Relaxed structures from a DFT study of the reaction Si2H6(g) → SiH3* + SiH3* (dissociative adsorption; SiH3 goes to the N atom and SiH3 to the Al atom) at two bonded surface atoms (bare Al and bare N) on clean AlN(10-10)

They can include metastable forms, forms that only their symmetry keeps from distorting, and reference structures, such as a clean host or a free molecule. Many lattices were held, and may come from another functional. Learned potentials proposed many of the starting structures, and made any amorphous part.

A slab (48 Al, 22 H, 48 N and 2 Si atoms), relaxed in r2SCAN+rVV10 with the first 48 atoms held:
120
Lattice="12.4152 0 0 0 9.9456 0 0 0 25" pbc="T T F"
H 0 4.48 6
H 3.104 4.48 6
H 6.208 4.48 6
H 9.311 4.48 6
H 0 9.453 6
H 3.104 9.453 6
H 6.208 9.453 6
H 9.311 9.453 6
H 0 2.213 6.542
H 3.104 2.213 6.542
H 6.208 2.213 6.542
H 9.311 2.213 6.542
H 0 7.186 6.542
H 3.104 7.186 6.542
H 6.208 7.186 6.542
H 9.311 7.186 6.542
Al 0 0 7.501
Al 3.104 0 7.501
Al 6.208 0 7.501
Al 9.311 0 7.501
N 0 1.898 7.501
N 3.104 1.898 7.501
N 6.208 1.898 7.501
N 9.311 1.898 7.501
Al 0 4.973 7.501
Al 3.104 4.973 7.501
Al 6.208 4.973 7.501
Al 9.311 4.973 7.501
N 0 6.871 7.501
N 3.104 6.871 7.501
N 6.208 6.871 7.501
N 9.311 6.871 7.501
Al 1.552 2.486 8.397
Al 4.656 2.486 8.397
Al 7.76 2.486 8.397
Al 10.863 2.486 8.397
N 1.552 4.385 8.397
N 4.656 4.385 8.397
N 7.76 4.385 8.397
N 10.863 4.385 8.397
Al 1.552 7.459 8.397
Al 4.656 7.459 8.397
Al 7.76 7.459 8.397
Al 10.863 7.459 8.397
N 1.552 9.357 8.397
N 4.656 9.357 8.397
N 7.76 9.357 8.397
N 10.863 9.357 8.397
N 1.559 1.879 10.18
N 4.655 1.87 10.166
N 7.753 1.879 10.18
N 10.863 1.875 10.18
Al 1.553 4.934 10.192
Al 4.656 4.944 10.18
Al 7.759 4.934 10.192
Al 10.863 4.934 10.199
N 1.559 6.843 10.18
N 4.656 6.847 10.174
N 7.752 6.843 10.18
N 10.863 6.843 10.178
Al 1.552 9.914 10.194
Al 4.656 9.912 10.192
Al 7.759 9.914 10.194
Al 10.863 9.908 10.195
Al 0.005 2.477 11.046
Al 9.306 2.477 11.047
Al 0.003 7.45 11.043
Al 9.308 7.45 11.044
Al 3.125 2.46 11.067
Al 6.186 2.459 11.067
N 0.005 4.363 11.091
N 3.121 4.355 11.083
N 6.19 4.355 11.083
N 9.307 4.363 11.091
Al 3.113 7.465 11.051
Al 6.198 7.465 11.051
N 0 9.335 11.082
N 3.103 9.345 11.079
N 6.208 9.345 11.079
N 9.311 9.335 11.082
N 0.003 1.849 12.88
N 9.308 1.849 12.881
N 3.127 1.876 12.878
N 6.183 1.876 12.878
Al 3.057 4.924 12.881
Al 6.255 4.924 12.88
N 0.003 6.816 12.88
N 3.112 6.811 12.869
N 6.2 6.811 12.87
N 9.309 6.816 12.88
Al 3.112 9.908 12.948
Al 6.199 9.909 12.948
Al 0 4.917 12.964
Al 9.311 4.917 12.963
Al 0.001 9.893 12.952
Al 9.31 9.893 12.953
Al 1.566 2.572 13.522
Al 7.744 2.572 13.522
Al 10.863 2.584 13.521
Al 1.56 7.566 13.506
Al 7.752 7.566 13.507
Al 10.863 7.561 13.517
Al 4.656 7.544 13.623
N 1.565 4.331 13.726
N 7.747 4.331 13.726
N 10.863 4.335 13.731
N 1.558 9.314 13.708
N 4.656 9.311 13.7
N 7.754 9.314 13.707
N 10.863 9.311 13.719
N 4.657 4.377 13.803
Al 4.656 2.409 13.854
H 4.652 6.607 15.219
Si 4.663 5.046 15.393
Si 4.693 1.611 16.197
H 3.435 4.855 16.184
H 5.907 4.87 16.164
H 5.928 0.808 16.433
H 3.519 0.74 16.493
H 4.702 2.645 17.281

A slab (48 Al, 22 H, 48 N and 2 Si atoms), relaxed in r2SCAN+rVV10 with the first 48 atoms held:
120
Lattice="12.4152 0 0 0 9.9456 0 0 0 25" pbc="T T F"
H 0 4.48 6
H 3.104 4.48 6
H 6.208 4.48 6
H 9.311 4.48 6
H 0 9.453 6
H 3.104 9.453 6
H 6.208 9.453 6
H 9.311 9.453 6
H 0 2.213 6.542
H 3.104 2.213 6.542
H 6.208 2.213 6.542
H 9.311 2.213 6.542
H 0 7.186 6.542
H 3.104 7.186 6.542
H 6.208 7.186 6.542
H 9.311 7.186 6.542
Al 0 0 7.501
Al 3.104 0 7.501
Al 6.208 0 7.501
Al 9.311 0 7.501
N 0 1.898 7.501
N 3.104 1.898 7.501
N 6.208 1.898 7.501
N 9.311 1.898 7.501
Al 0 4.973 7.501
Al 3.104 4.973 7.501
Al 6.208 4.973 7.501
Al 9.311 4.973 7.501
N 0 6.871 7.501
N 3.104 6.871 7.501
N 6.208 6.871 7.501
N 9.311 6.871 7.501
Al 1.552 2.486 8.397
Al 4.656 2.486 8.397
Al 7.76 2.486 8.397
Al 10.863 2.486 8.397
N 1.552 4.385 8.397
N 4.656 4.385 8.397
N 7.76 4.385 8.397
N 10.863 4.385 8.397
Al 1.552 7.459 8.397
Al 4.656 7.459 8.397
Al 7.76 7.459 8.397
Al 10.863 7.459 8.397
N 1.552 9.357 8.397
N 4.656 9.357 8.397
N 7.76 9.357 8.397
N 10.863 9.357 8.397
N 1.555 1.879 10.179
N 4.656 1.872 10.17
N 7.759 1.876 10.175
N 10.862 1.874 10.177
Al 1.558 4.938 10.199
Al 4.654 4.946 10.185
Al 7.758 4.939 10.194
Al 10.865 4.936 10.2
N 1.559 6.844 10.177
N 4.654 6.845 10.17
N 7.749 6.845 10.18
N 10.862 6.844 10.179
Al 1.551 9.91 10.192
Al 4.655 9.908 10.191
Al 7.76 9.908 10.192
Al 10.863 9.906 10.195
Al 0 2.479 11.041
Al 6.201 2.463 11.046
Al 9.309 2.478 11.045
Al 0.005 7.448 11.045
Al 9.305 7.448 11.046
Al 3.115 2.465 11.052
N 0.006 4.364 11.094
N 3.125 4.355 11.108
N 6.191 4.354 11.089
N 9.307 4.363 11.091
Al 3.117 7.462 11.059
Al 6.189 7.461 11.065
N -0.001 9.334 11.082
N 3.1 9.347 11.071
N 6.21 9.343 11.07
N 9.312 9.334 11.082
N 9.311 1.846 12.877
N 12.413 1.848 12.871
N 3.11 1.862 12.877
N 6.205 1.858 12.86
Al 6.258 4.949 12.891
Al 3.069 4.957 12.925
N 0.001 6.819 12.884
N 3.104 6.827 12.854
N 6.194 6.822 12.87
N 9.306 6.817 12.884
Al 3.116 9.88 12.939
Al 6.194 9.878 12.935
Al 0.003 4.922 12.969
Al 9.311 4.918 12.965
Al 0 9.891 12.95
Al 9.309 9.89 12.951
Al 1.55 2.579 13.508
Al 7.756 2.568 13.526
Al 10.863 2.583 13.518
Al 1.564 7.567 13.509
Al 7.741 7.564 13.511
Al 10.861 7.563 13.519
Al 4.663 2.446 13.652
N 1.566 4.33 13.739
N 7.748 4.324 13.725
N 10.864 4.333 13.732
N 1.554 9.319 13.711
N 4.655 9.316 13.693
N 7.754 9.316 13.71
N 10.862 9.313 13.721
N 4.674 4.339 13.823
Al 4.641 7.516 13.753
H 4.701 1.526 15.246
H 4.558 6.646 15.152
Si 4.863 4.742 15.539
H 6.106 5.369 16.036
H 6.784 1.984 16.128
Si 5.378 2.479 16.283
H 3.633 4.962 16.331
H 4.797 1.888 17.514

A slab (48 Al, 22 H, 48 N and 2 Si atoms), relaxed in r2SCAN+rVV10 with the first 48 atoms held:
120
Lattice="12.4152 0 0 0 9.9456 0 0 0 25" pbc="T T F"
H 0 4.48 6
H 3.104 4.48 6
H 6.208 4.48 6
H 9.311 4.48 6
H 0 9.453 6
H 3.104 9.453 6
H 6.208 9.453 6
H 9.311 9.453 6
H 0 2.213 6.542
H 3.104 2.213 6.542
H 6.208 2.213 6.542
H 9.311 2.213 6.542
H 0 7.186 6.542
H 3.104 7.186 6.542
H 6.208 7.186 6.542
H 9.311 7.186 6.542
Al 0 0 7.501
Al 3.104 0 7.501
Al 6.208 0 7.501
Al 9.311 0 7.501
N 0 1.898 7.501
N 3.104 1.898 7.501
N 6.208 1.898 7.501
N 9.311 1.898 7.501
Al 0 4.973 7.501
Al 3.104 4.973 7.501
Al 6.208 4.973 7.501
Al 9.311 4.973 7.501
N 0 6.871 7.501
N 3.104 6.871 7.501
N 6.208 6.871 7.501
N 9.311 6.871 7.501
Al 1.552 2.486 8.397
Al 4.656 2.486 8.397
Al 7.76 2.486 8.397
Al 10.863 2.486 8.397
N 1.552 4.385 8.397
N 4.656 4.385 8.397
N 7.76 4.385 8.397
N 10.863 4.385 8.397
Al 1.552 7.459 8.397
Al 4.656 7.459 8.397
Al 7.76 7.459 8.397
Al 10.863 7.459 8.397
N 1.552 9.357 8.397
N 4.656 9.357 8.397
N 7.76 9.357 8.397
N 10.863 9.357 8.397
N 1.554 1.878 10.18
N 4.657 1.875 10.172
N 7.761 1.875 10.17
N 10.857 1.874 10.183
Al 1.554 4.934 10.198
Al 4.655 4.943 10.185
Al 7.762 4.935 10.195
Al 10.864 4.933 10.195
N 1.557 6.843 10.182
N 4.652 6.846 10.174
N 7.754 6.844 10.181
N 10.863 6.845 10.178
Al 1.548 9.911 10.192
Al 4.657 9.912 10.191
Al 7.763 9.912 10.191
Al 10.861 9.91 10.198
Al 3.113 2.474 11.048
Al 6.214 2.479 11.046
Al 12.411 2.476 11.047
Al 0 7.451 11.044
Al 6.199 7.453 11.049
Al 9.308 7.454 11.046
Al 9.298 2.474 11.067
N 0.004 4.362 11.087
N 3.12 4.363 11.102
N 6.192 4.369 11.081
N 9.314 4.36 11.078
Al 3.11 7.454 11.051
N 0 9.336 11.086
N 3.1 9.338 11.075
N 6.21 9.333 11.068
N 9.311 9.339 11.087
N 6.225 1.866 12.832
N 9.297 1.846 12.905
N 12.411 1.845 12.882
N 3.097 1.862 12.874
Al 3.083 4.926 12.936
Al 6.243 4.923 12.91
Al 9.31 4.913 12.942
N 0.003 6.817 12.877
N 3.125 6.821 12.896
N 6.173 6.82 12.888
N 9.307 6.816 12.873
Al 3.092 9.905 12.927
Al 6.224 9.91 12.917
Al 12.412 4.919 12.956
Al 9.306 9.891 12.965
Al 12.411 9.889 12.959
Al 1.544 2.589 13.519
Al 10.854 2.585 13.525
Al 7.747 7.541 13.526
Al 1.555 7.557 13.52
Al 10.859 7.555 13.517
Al 4.675 2.433 13.615
Al 7.743 2.565 13.637
Al 4.652 7.614 13.577
N 1.556 4.34 13.723
N 7.761 4.341 13.684
N 10.863 4.338 13.722
N 1.557 9.308 13.718
N 7.749 9.293 13.712
N 10.862 9.303 13.727
N 4.659 9.378 13.678
N 4.664 4.295 13.778
H 4.954 1.71 15.298
H 7.22 2.105 15.456
H 4.3 7.877 15.537
Si 4.75 4.641 15.61
H 5.953 5.584 15.665
H 4.228 7.113 15.651
Si 5.9 2.663 16.117
H 5.881 1.945 17.418

A slab (48 Al, 22 H, 48 N and 2 Si atoms), relaxed in r2SCAN+rVV10 with the first 48 atoms held:
120
Lattice="12.4152 0 0 0 9.9456 0 0 0 25" pbc="T T F"
H 0 4.48 6
H 3.104 4.48 6
H 6.208 4.48 6
H 9.311 4.48 6
H 0 9.453 6
H 3.104 9.453 6
H 6.208 9.453 6
H 9.311 9.453 6
H 0 2.213 6.542
H 3.104 2.213 6.542
H 6.208 2.213 6.542
H 9.311 2.213 6.542
H 0 7.186 6.542
H 3.104 7.186 6.542
H 6.208 7.186 6.542
H 9.311 7.186 6.542
Al 0 0 7.501
Al 3.104 0 7.501
Al 6.208 0 7.501
Al 9.311 0 7.501
N 0 1.898 7.501
N 3.104 1.898 7.501
N 6.208 1.898 7.501
N 9.311 1.898 7.501
Al 0 4.973 7.501
Al 3.104 4.973 7.501
Al 6.208 4.973 7.501
Al 9.311 4.973 7.501
N 0 6.871 7.501
N 3.104 6.871 7.501
N 6.208 6.871 7.501
N 9.311 6.871 7.501
Al 1.552 2.486 8.397
Al 4.656 2.486 8.397
Al 7.76 2.486 8.397
Al 10.863 2.486 8.397
N 1.552 4.385 8.397
N 4.656 4.385 8.397
N 7.76 4.385 8.397
N 10.863 4.385 8.397
Al 1.552 7.459 8.397
Al 4.656 7.459 8.397
Al 7.76 7.459 8.397
Al 10.863 7.459 8.397
N 1.552 9.357 8.397
N 4.656 9.357 8.397
N 7.76 9.357 8.397
N 10.863 9.357 8.397
N 1.554 1.878 10.18
N 4.657 1.875 10.172
N 7.761 1.875 10.17
N 10.857 1.874 10.183
Al 1.554 4.934 10.198
Al 4.655 4.943 10.184
Al 7.762 4.935 10.194
Al 10.863 4.933 10.195
N 1.557 6.843 10.182
N 4.652 6.847 10.174
N 7.754 6.844 10.181
N 10.863 6.845 10.178
Al 1.548 9.911 10.192
Al 4.657 9.912 10.191
Al 7.763 9.912 10.191
Al 10.861 9.91 10.198
Al 3.113 2.474 11.048
Al 6.214 2.479 11.046
Al 12.411 2.476 11.047
Al 0 7.451 11.044
Al 6.199 7.453 11.048
Al 9.308 7.454 11.047
Al 9.298 2.474 11.067
N 0.004 4.362 11.087
N 3.12 4.363 11.101
N 6.192 4.369 11.081
N 9.314 4.36 11.078
Al 3.11 7.454 11.051
N 0 9.336 11.086
N 3.1 9.338 11.075
N 6.21 9.333 11.068
N 9.311 9.339 11.087
N 6.226 1.866 12.832
N 9.297 1.846 12.906
N 12.411 1.845 12.882
N 3.097 1.862 12.875
Al 3.081 4.926 12.934
Al 6.243 4.923 12.91
Al 9.31 4.913 12.942
N 0.003 6.818 12.878
N 3.126 6.821 12.896
N 6.173 6.82 12.887
N 9.307 6.816 12.873
Al 3.092 9.904 12.927
Al 6.224 9.91 12.917
Al 12.412 4.92 12.956
Al 9.306 9.891 12.965
Al 12.412 9.889 12.959
Al 1.544 2.589 13.519
Al 10.854 2.585 13.525
Al 7.747 7.541 13.525
Al 1.555 7.556 13.521
Al 10.859 7.555 13.517
Al 4.675 2.432 13.614
Al 7.743 2.564 13.64
Al 4.653 7.616 13.574
N 1.556 4.34 13.724
N 7.76 4.341 13.684
N 10.863 4.338 13.722
N 1.557 9.307 13.719
N 7.749 9.293 13.712
N 10.862 9.304 13.727
N 4.659 9.379 13.679
N 4.663 4.295 13.777
H 4.964 1.711 15.3
H 7.231 2.101 15.452
Si 4.745 4.637 15.606
H 4.277 7.893 15.561
H 5.93 5.604 15.661
H 4.206 7.132 15.688
Si 5.91 2.668 16.113
H 5.898 1.955 17.417

A slab (48 Al, 22 H, 48 N and 2 Si atoms), relaxed in r2SCAN+rVV10 with the first 48 atoms held:
120
Lattice="12.4152 0 0 0 9.9456 0 0 0 25" pbc="T T F"
H 0 4.48 6
H 3.104 4.48 6
H 6.208 4.48 6
H 9.311 4.48 6
H 0 9.453 6
H 3.104 9.453 6
H 6.208 9.453 6
H 9.311 9.453 6
H 0 2.213 6.542
H 3.104 2.213 6.542
H 6.208 2.213 6.542
H 9.311 2.213 6.542
H 0 7.186 6.542
H 3.104 7.186 6.542
H 6.208 7.186 6.542
H 9.311 7.186 6.542
Al 0 0 7.501
Al 3.104 0 7.501
Al 6.208 0 7.501
Al 9.311 0 7.501
N 0 1.898 7.501
N 3.104 1.898 7.501
N 6.208 1.898 7.501
N 9.311 1.898 7.501
Al 0 4.973 7.501
Al 3.104 4.973 7.501
Al 6.208 4.973 7.501
Al 9.311 4.973 7.501
N 0 6.871 7.501
N 3.104 6.871 7.501
N 6.208 6.871 7.501
N 9.311 6.871 7.501
Al 1.552 2.486 8.397
Al 4.656 2.486 8.397
Al 7.76 2.486 8.397
Al 10.863 2.486 8.397
N 1.552 4.385 8.397
N 4.656 4.385 8.397
N 7.76 4.385 8.397
N 10.863 4.385 8.397
Al 1.552 7.459 8.397
Al 4.656 7.459 8.397
Al 7.76 7.459 8.397
Al 10.863 7.459 8.397
N 1.552 9.357 8.397
N 4.656 9.357 8.397
N 7.76 9.357 8.397
N 10.863 9.357 8.397
N 1.554 1.878 10.179
N 4.656 1.872 10.17
N 7.759 1.876 10.176
N 10.863 1.874 10.177
Al 1.558 4.938 10.199
Al 4.654 4.946 10.185
Al 7.758 4.939 10.194
Al 10.865 4.936 10.2
N 1.559 6.844 10.177
N 4.654 6.845 10.17
N 7.749 6.845 10.18
N 10.862 6.844 10.18
Al 1.55 9.909 10.192
Al 4.655 9.908 10.191
Al 7.76 9.908 10.192
Al 10.863 9.906 10.195
Al 0 2.479 11.041
Al 6.201 2.463 11.046
Al 9.309 2.478 11.044
Al 0.005 7.447 11.045
Al 9.305 7.448 11.046
Al 3.114 2.466 11.05
N 0.006 4.364 11.095
N 3.125 4.355 11.107
N 6.191 4.354 11.09
N 9.308 4.364 11.092
Al 3.117 7.462 11.059
Al 6.188 7.461 11.064
N -0.001 9.334 11.083
N 3.1 9.346 11.071
N 6.21 9.343 11.071
N 9.312 9.334 11.083
N 9.312 1.845 12.876
N 12.413 1.847 12.872
N 3.11 1.862 12.874
N 6.204 1.858 12.862
Al 6.258 4.95 12.891
Al 3.068 4.957 12.923
N 0.002 6.818 12.885
N 3.104 6.828 12.854
N 6.195 6.823 12.869
N 9.306 6.817 12.885
Al 3.116 9.88 12.937
Al 6.194 9.878 12.936
Al 0.003 4.921 12.97
Al 9.311 4.919 12.966
Al 0 9.891 12.951
Al 9.309 9.889 12.952
Al 1.551 2.577 13.508
Al 7.757 2.568 13.521
Al 10.862 2.583 13.518
Al 1.565 7.568 13.508
Al 7.742 7.565 13.511
Al 10.861 7.563 13.519
Al 4.66 2.447 13.651
N 1.567 4.328 13.74
N 7.747 4.323 13.725
N 10.864 4.333 13.734
N 1.555 9.32 13.713
N 4.654 9.316 13.692
N 7.754 9.316 13.712
N 10.863 9.313 13.722
N 4.673 4.34 13.818
Al 4.642 7.517 13.751
H 4.565 6.646 15.15
H 4.671 1.524 15.239
Si 4.848 4.745 15.534
H 6.097 5.356 16.039
H 6.717 1.964 16.198
Si 5.314 2.476 16.296
H 3.609 4.981 16.307
H 4.672 1.9 17.504

A slab (48 Al, 22 H, 48 N and 2 Si atoms), relaxed in r2SCAN+rVV10 with the first 48 atoms held:
120
Lattice="12.4152 0 0 0 9.9456 0 0 0 25" pbc="T T F"
H 0 4.48 6
H 3.104 4.48 6
H 6.208 4.48 6
H 9.311 4.48 6
H 0 9.453 6
H 3.104 9.453 6
H 6.208 9.453 6
H 9.311 9.453 6
H 0 2.213 6.542
H 3.104 2.213 6.542
H 6.208 2.213 6.542
H 9.311 2.213 6.542
H 0 7.186 6.542
H 3.104 7.186 6.542
H 6.208 7.186 6.542
H 9.311 7.186 6.542
Al 0 0 7.501
Al 3.104 0 7.501
Al 6.208 0 7.501
Al 9.311 0 7.501
N 0 1.898 7.501
N 3.104 1.898 7.501
N 6.208 1.898 7.501
N 9.311 1.898 7.501
Al 0 4.973 7.501
Al 3.104 4.973 7.501
Al 6.208 4.973 7.501
Al 9.311 4.973 7.501
N 0 6.871 7.501
N 3.104 6.871 7.501
N 6.208 6.871 7.501
N 9.311 6.871 7.501
Al 1.552 2.486 8.397
Al 4.656 2.486 8.397
Al 7.76 2.486 8.397
Al 10.863 2.486 8.397
N 1.552 4.385 8.397
N 4.656 4.385 8.397
N 7.76 4.385 8.397
N 10.863 4.385 8.397
Al 1.552 7.459 8.397
Al 4.656 7.459 8.397
Al 7.76 7.459 8.397
Al 10.863 7.459 8.397
N 1.552 9.357 8.397
N 4.656 9.357 8.397
N 7.76 9.357 8.397
N 10.863 9.357 8.397
N 1.554 1.878 10.177
N 4.656 1.872 10.17
N 7.757 1.877 10.177
N 10.863 1.874 10.175
Al 1.557 4.939 10.197
Al 4.655 4.946 10.187
Al 7.756 4.939 10.196
Al 10.863 4.936 10.2
N 1.56 6.845 10.177
N 4.656 6.846 10.17
N 7.75 6.845 10.178
N 10.863 6.844 10.179
Al 1.551 9.909 10.192
Al 4.656 9.908 10.191
Al 7.76 9.909 10.192
Al 10.863 9.905 10.196
Al 0.001 2.479 11.041
Al 9.311 2.479 11.041
Al 0.006 7.447 11.046
Al 9.305 7.447 11.046
Al 3.114 2.465 11.051
Al 6.198 2.465 11.05
N 0.005 4.365 11.093
N 3.122 4.356 11.101
N 6.19 4.355 11.098
N 9.306 4.364 11.092
Al 3.119 7.461 11.062
Al 6.191 7.462 11.063
N 0 9.334 11.081
N 3.101 9.345 11.07
N 6.211 9.345 11.071
N 9.312 9.333 11.081
N 9.314 1.845 12.869
N 12.413 1.846 12.869
N 3.111 1.86 12.871
N 6.2 1.859 12.87
Al 3.064 4.954 12.913
Al 6.25 4.952 12.907
N 0.003 6.818 12.885
N 3.107 6.825 12.861
N 6.201 6.825 12.865
N 9.307 6.819 12.885
Al 0.001 9.89 12.95
Al 3.116 9.879 12.936
Al 6.194 9.879 12.936
Al 0.002 4.92 12.969
Al 9.31 4.92 12.968
Al 9.31 9.89 12.95
Al 1.551 2.574 13.506
Al 7.759 2.572 13.506
Al 10.863 2.583 13.516
Al 1.566 7.567 13.512
Al 7.744 7.566 13.513
Al 10.863 7.563 13.52
Al 4.656 2.445 13.668
N 1.565 4.325 13.736
N 7.746 4.323 13.73
N 10.863 4.332 13.73
N 1.555 9.32 13.712
N 4.655 9.314 13.69
N 7.755 9.319 13.711
N 10.863 9.314 13.719
N 4.659 4.34 13.817
Al 4.652 7.515 13.755
H 4.648 1.408 15.187
H 4.634 6.646 15.155
Si 4.689 4.715 15.546
H 3.427 5.107 16.211
H 5.952 5.177 16.159
Si 4.774 2.408 16.377
H 6.06 1.901 16.922
H 3.639 1.895 17.184

A slab (48 Al, 22 H, 48 N and 2 Si atoms), relaxed in r2SCAN+rVV10 with the first 48 atoms held:
120
Lattice="12.4152 0 0 0 9.9456 0 0 0 25" pbc="T T F"
H 0 4.48 6
H 3.104 4.48 6
H 6.208 4.48 6
H 9.311 4.48 6
H 0 9.453 6
H 3.104 9.453 6
H 6.208 9.453 6
H 9.311 9.453 6
H 0 2.213 6.542
H 3.104 2.213 6.542
H 6.208 2.213 6.542
H 9.311 2.213 6.542
H 0 7.186 6.542
H 3.104 7.186 6.542
H 6.208 7.186 6.542
H 9.311 7.186 6.542
Al 0 0 7.501
Al 3.104 0 7.501
Al 6.208 0 7.501
Al 9.311 0 7.501
N 0 1.898 7.501
N 3.104 1.898 7.501
N 6.208 1.898 7.501
N 9.311 1.898 7.501
Al 0 4.973 7.501
Al 3.104 4.973 7.501
Al 6.208 4.973 7.501
Al 9.311 4.973 7.501
N 0 6.871 7.501
N 3.104 6.871 7.501
N 6.208 6.871 7.501
N 9.311 6.871 7.501
Al 1.552 2.486 8.397
Al 4.656 2.486 8.397
Al 7.76 2.486 8.397
Al 10.863 2.486 8.397
N 1.552 4.385 8.397
N 4.656 4.385 8.397
N 7.76 4.385 8.397
N 10.863 4.385 8.397
Al 1.552 7.459 8.397
Al 4.656 7.459 8.397
Al 7.76 7.459 8.397
Al 10.863 7.459 8.397
N 1.552 9.357 8.397
N 4.656 9.357 8.397
N 7.76 9.357 8.397
N 10.863 9.357 8.397
N 1.554 1.878 10.178
N 4.656 1.872 10.17
N 7.757 1.877 10.177
N 10.863 1.874 10.176
Al 1.556 4.939 10.197
Al 4.656 4.947 10.186
Al 7.756 4.939 10.196
Al 10.864 4.936 10.2
N 1.56 6.845 10.178
N 4.656 6.846 10.17
N 7.751 6.845 10.179
N 10.863 6.844 10.18
Al 1.551 9.909 10.192
Al 4.656 9.908 10.191
Al 7.761 9.909 10.192
Al 10.863 9.906 10.195
Al 0.001 2.479 11.04
Al 3.114 2.466 11.049
Al 6.198 2.465 11.049
Al 9.311 2.479 11.04
Al 0.006 7.448 11.046
Al 9.306 7.448 11.046
N 0.005 4.365 11.094
N 3.123 4.356 11.1
N 6.19 4.355 11.098
N 9.306 4.364 11.093
Al 3.119 7.462 11.062
Al 6.191 7.462 11.063
N 0 9.334 11.082
N 3.1 9.345 11.07
N 6.211 9.345 11.07
N 9.312 9.334 11.082
N 9.314 1.847 12.87
N 12.413 1.847 12.87
N 3.11 1.861 12.87
N 6.202 1.86 12.869
Al 3.064 4.955 12.911
Al 6.25 4.954 12.906
N 0.003 6.819 12.886
N 3.109 6.827 12.861
N 6.201 6.826 12.864
N 9.308 6.819 12.886
Al 3.116 9.881 12.935
Al 6.196 9.88 12.935
Al 0.002 4.921 12.969
Al 9.31 4.921 12.968
Al 0.001 9.891 12.95
Al 9.31 9.891 12.95
Al 1.551 2.575 13.505
Al 7.76 2.574 13.506
Al 10.864 2.584 13.515
Al 1.567 7.568 13.511
Al 7.744 7.568 13.512
Al 10.863 7.564 13.519
Al 4.657 2.445 13.663
N 1.566 4.326 13.734
N 7.746 4.325 13.732
N 10.864 4.333 13.733
N 1.556 9.321 13.712
N 4.655 9.318 13.688
N 7.756 9.32 13.712
N 10.863 9.315 13.721
N 4.658 4.339 13.813
Al 4.653 7.519 13.756
H 4.655 1.41 15.19
H 4.64 6.659 15.158
Si 4.686 4.709 15.543
H 3.422 5.113 16.195
H 5.948 5.175 16.155
Si 4.768 2.41 16.38
H 6.048 1.91 16.947
H 3.624 1.905 17.18

A slab (48 Al, 22 H, 48 N and 2 Si atoms), relaxed in r2SCAN+rVV10 with the first 48 atoms held:
120
Lattice="12.4152 0 0 0 9.9456 0 0 0 25" pbc="T T F"
H 0 4.48 6
H 3.104 4.48 6
H 6.208 4.48 6
H 9.311 4.48 6
H 0 9.453 6
H 3.104 9.453 6
H 6.208 9.453 6
H 9.311 9.453 6
H 0 2.213 6.542
H 3.104 2.213 6.542
H 6.208 2.213 6.542
H 9.311 2.213 6.542
H 0 7.186 6.542
H 3.104 7.186 6.542
H 6.208 7.186 6.542
H 9.311 7.186 6.542
Al 0 0 7.501
Al 3.104 0 7.501
Al 6.208 0 7.501
Al 9.311 0 7.501
N 0 1.898 7.501
N 3.104 1.898 7.501
N 6.208 1.898 7.501
N 9.311 1.898 7.501
Al 0 4.973 7.501
Al 3.104 4.973 7.501
Al 6.208 4.973 7.501
Al 9.311 4.973 7.501
N 0 6.871 7.501
N 3.104 6.871 7.501
N 6.208 6.871 7.501
N 9.311 6.871 7.501
Al 1.552 2.486 8.397
Al 4.656 2.486 8.397
Al 7.76 2.486 8.397
Al 10.863 2.486 8.397
N 1.552 4.385 8.397
N 4.656 4.385 8.397
N 7.76 4.385 8.397
N 10.863 4.385 8.397
Al 1.552 7.459 8.397
Al 4.656 7.459 8.397
Al 7.76 7.459 8.397
Al 10.863 7.459 8.397
N 1.552 9.357 8.397
N 4.656 9.357 8.397
N 7.76 9.357 8.397
N 10.863 9.357 8.397
N 1.555 1.877 10.178
N 4.656 1.871 10.17
N 7.757 1.877 10.177
N 10.863 1.873 10.175
Al 1.556 4.938 10.197
Al 4.655 4.946 10.186
Al 7.756 4.939 10.196
Al 10.864 4.936 10.2
N 1.56 6.844 10.177
N 4.656 6.846 10.17
N 7.75 6.844 10.178
N 10.863 6.844 10.179
Al 1.551 9.909 10.192
Al 4.656 9.907 10.191
Al 7.761 9.908 10.192
Al 10.863 9.905 10.195
Al 0.001 2.479 11.04
Al 3.114 2.465 11.05
Al 6.198 2.464 11.049
Al 9.311 2.478 11.041
Al 0.006 7.447 11.046
Al 9.305 7.447 11.046
N 0.005 4.364 11.093
N 3.123 4.355 11.1
N 6.19 4.354 11.097
N 9.307 4.364 11.093
Al 3.119 7.461 11.062
Al 6.191 7.461 11.064
N -0.001 9.333 11.081
N 3.1 9.345 11.07
N 6.211 9.344 11.07
N 9.312 9.333 11.081
N 9.314 1.845 12.87
N 12.413 1.845 12.869
N 3.111 1.859 12.871
N 6.201 1.858 12.87
Al 3.064 4.953 12.912
Al 6.25 4.951 12.906
N 0.003 6.817 12.885
N 3.108 6.825 12.861
N 6.2 6.824 12.865
N 9.307 6.817 12.886
Al 0.001 9.889 12.95
Al 3.116 9.878 12.935
Al 6.195 9.877 12.936
Al 0.002 4.919 12.969
Al 9.31 4.919 12.968
Al 9.31 9.889 12.95
Al 1.551 2.572 13.505
Al 7.76 2.571 13.507
Al 10.863 2.582 13.516
Al 1.567 7.566 13.512
Al 7.744 7.565 13.514
Al 10.863 7.562 13.52
Al 4.656 2.443 13.666
N 1.566 4.323 13.734
N 7.746 4.323 13.731
N 10.863 4.331 13.731
N 1.555 9.319 13.712
N 4.655 9.315 13.689
N 7.756 9.318 13.712
N 10.863 9.313 13.719
N 4.659 4.337 13.815
Al 4.652 7.515 13.758
H 4.652 1.4 15.194
H 4.636 6.656 15.16
Si 4.694 4.702 15.546
H 3.433 5.095 16.21
H 5.954 5.177 16.156
Si 4.805 2.404 16.378
H 6.104 1.911 16.906
H 3.691 1.901 17.22
